Calculated properties

1. wurtzite AlN (P63mc), O-Ca pair (O_N–Ca_Al): DFT (r2SCAN) transition level ε(+/0) measured from the VBM 0.06 eV
2. alpha-KHF2 (I4/mcm), F vacancy: DD-RSH-CAM transition level ε(+/-) measured from the VBM 10.24 eV, transition level ε(+/-) measured down from the CBM 3.79 eV
3. monoclinic HfO2 (P21/c), vacancy-W pair (v_Hf–W_Hf): hybrid DFT (HSE06) (remark: W_Hf–v_Hf(-4) may not be converged; W_Hf–v_Hf can rearrange into a lower defect) transition level ε(3-/4-) measured from the VBM 4.64 eV, transition level ε(3-/4-) measured down from the CBM 1.05 eV
4. BaTeS3 (Pnma), missing Te atom: hybrid DFT (HSE06) transition level ε(2-/4-) measured from the VBM 2.28 eV, transition level ε(2-/4-) measured down from the CBM 0.40 eV
5. Sr2GeO4 (Pna21), interstitial H: DD-RSH-CAM transition level ε(+/-) measured from the VBM 5.47 eV, transition level ε(+/-) measured down from the CBM 1.92 eV
6. Sc4C3 (I-43d), B on C's site: r2SCAN with HSE06 band edges transition level ε(0/-) measured from the VBM 0.00 eV, transition level ε(0/-) measured down from the CBM 1.01 eV
7. Li2(OH)I (Pnma), Cl on the O site: r2SCAN with HSE06 band edges transition level ε(+/-) measured from the VBM 2.90 eV, transition level ε(+/-) measured down from the CBM 2.55 eV
8. diamond cubic Si, substitutional As atom: hybrid DFT (HSE06) (remark: further charges may be stable) transition level ε(+/0) measured from the VBM 1.12 eV, transition level ε(+/0) measured down from the CBM 0.03 eV [experiment: Si (Fd-3m): defect level below the conduction band = 0.05 eV (for As, 298 K, donor), defect level below the conduction band = 0.05 eV (for As, donor, substitutional)]
9. TiGe2O6 (C2/c), interstitial Ti: hybrid DFT (HSE06) transition level ε(4+/3+) measured from the VBM 1.77 eV, transition level ε(4+/3+) measured down from the CBM 3.36 eV, transition level ε(3+/2+) measured from the VBM 3.87 eV, transition level ε(3+/2+) measured down from the CBM 1.26 eV
10. CaAl2O4 (P21/m), missing Ca atom: r2SCAN with HSE06 band edges transition level ε(-/2-) measured from the VBM 1.84 eV, transition level ε(-/2-) measured down from the CBM 5.04 eV
11. bixbyite In2O3 (Ia-3), C on O's site next to Zr on In's site: DFT (r2SCAN) (remark: at or just beyond a band edge in HSE06) transition level ε(0/-) measured from the VBM 2.13 eV
12. BaSnSi3O9 (P-6c2), K on Ba's site: r2SCAN with HSE06 band edges (remark: further charges may be stable) transition level ε(0/-) measured from the VBM 1.39 eV, transition level ε(0/-) measured down from the CBM 4.41 eV
13. MoN2 (P63/mmc), Si on the N site: r2SCAN with HSE06 band edges transition level ε(0/-) measured from the VBM 0.03 eV, transition level ε(0/-) measured down from the CBM 1.55 eV
14. Ba2Ca(BO3)2 (C2/m), Ba on Ca's site: DD-RSH-CAM transition level ε(0/-) measured from the VBM 6.93 eV, transition level ε(0/-) measured down from the CBM 0.88 eV, transition level ε(-/2-) measured from the VBM 7.49 eV, transition level ε(-/2-) measured down from the CBM 0.32 eV
15. Rb2In2(Te4O10)(TeO3)2 (P-1), N on the O site, 2i site at (0.23, 0.57, 0.73): r2SCAN with HSE06 band edges transition level ε(3+/2+) measured from the VBM 0.65 eV, transition level ε(3+/2+) measured down from the CBM 3.66 eV, transition level ε(0/-) measured from the VBM 1.39 eV, transition level ε(0/-) measured down from the CBM 2.91 eV
16. rock-salt BaSe (Fm-3m), Ba vacancy: r2SCAN+rVV10 with HSE06 band edges transition level ε(-/2-) measured from the VBM 0.92 eV, transition level ε(-/2-) measured down from the CBM 1.88 eV